PdMg₁₁Ca [C2/m] was studied in r2SCAN, where its average partial charge on calcium by Bader partitioning equals 1.33 e and its average partial charge on palladium by Bader partitioning equals -5.94 e. Within r2SCAN, In₅ZrY₄ [P4/mmm] is found to have an average partial charge on yttrium by Bader partitioning of 1.31 e, an average partial charge on zirconium by Bader partitioning of 0.92 e and an average partial charge on indium by Bader partitioning of -1.24 e. Within r2SCAN, SnIrFeHf [F4̄3m] is found to have an average partial charge on hafnium by Bader partitioning of 1.60 e, an average partial charge on iron by Bader partitioning of -0.17 e, an average partial charge on iridium by Bader partitioning of -1.73 e and an average partial charge on tin by Bader partitioning of 0.30 e. GaPd₄Ba₂As₃ [P4̄m2] was studied in r2SCAN, where its average partial charge on barium by Bader partitioning equals 1.28 e, its average partial charge on palladium by Bader partitioning equals -0.42 e, its average partial charge on gallium by Bader partitioning equals 0.32 e and its average partial charge on arsenic by Bader partitioning equals -0.40 e. Within r2SCAN, AlCuLa₃ [C2/m] is found to have an average partial charge on lanthanum by Bader partitioning of 0.88 e, an average partial charge on copper by Bader partitioning of -1.31 e and an average partial charge on aluminum by Bader partitioning of -1.34 e. Within r2SCAN, Au₆Cu₅V [Immm] is found to have an average partial charge on vanadium by Bader partitioning of 1.23 e, an average partial charge on copper by Bader partitioning of 0.33 e and an average partial charge on gold by Bader partitioning of -0.48 e. Within r2SCAN+U, Cu₃AgK₄F₁₂ [I4/mmm] is found to have an average partial charge on potassium by Bader partitioning of 0.90 e, an average partial charge on silver by Bader partitioning of 1.18 e, an average partial charge on copper by Bader partitioning of 1.46 e and an average partial charge on fluorine by Bader partitioning of -0.76 e. TlCaPO4 [P21/m] was studied in r2SCAN+rVV10, where its average partial charge on thallium by Bader partitioning equals 0.82 e, its average partial charge on calcium by Bader partitioning equals 1.63 e, its average partial charge on phosphorus by Bader partitioning equals 3.84 e and its average partial charge on oxygen by Bader partitioning equals -1.57 e. Al₅Au₆Mg [Cmmm] was studied in r2SCAN, where its average partial charge on magnesium by Bader partitioning equals 1.65 e, its average partial charge on gold by Bader partitioning equals -1.77 e and its average partial charge on aluminum by Bader partitioning equals 1.79 e. Within r2SCAN, double perovskite InBa₂SbO₆ is found to have an average partial charge on barium by Bader partitioning of 1.59 e, an average partial charge on indium by Bader partitioning of 2.03 e, an average partial charge on antimony by Bader partitioning of 3.06 e and an average partial charge on oxygen by Bader partitioning of -1.38 e. Within r2SCAN, Sr₃Se₂O₆I₂ [C2] is found to have an average partial charge on strontium by Bader partitioning of 1.65 e, an average partial charge on selenium by Bader partitioning of 2.02 e, an average partial charge on iodine by Bader partitioning of -0.76 e and an average partial charge on oxygen by Bader partitioning of -1.25 e. Within r2SCAN+rVV10, MnY₇Br₁₂ [R3̄] is found to have an average partial charge on yttrium by Bader partitioning of 1.72 e, an average partial charge on manganese by Bader partitioning of -2.85 e and an average partial charge on bromine by Bader partitioning of -0.77 e. Within r2SCAN, Ca2MgAl [Fm-3m] is found to have an average partial charge on calcium by Bader partitioning of 1.25 e, an average partial charge on magnesium by Bader partitioning of -0.32 e and an average partial charge on aluminum by Bader partitioning of -2.17 e. Within r2SCAN+rVV10, Sn3GeTe4 [P4/mmm] is found to have an average partial charge on tin by Bader partitioning of 0.68 e, an average partial charge on germanium by Bader partitioning of 0.45 e and an average partial charge on tellurium by Bader partitioning of -0.63 e. Within r2SCAN, Ir₃RhLa₂ [R3̄m] is found to have an average partial charge on lanthanum by Bader partitioning of 1.46 e, an average partial charge on rhodium by Bader partitioning of -0.51 e and an average partial charge on iridium by Bader partitioning of -0.80 e. Ag₄RuSc₅ [P4/mmm] was studied in r2SCAN, where its average partial charge on scandium by Bader partitioning equals 1.53 e, its average partial charge on ruthenium by Bader partitioning equals -1.85 e and its average partial charge on silver by Bader partitioning equals -1.45 e.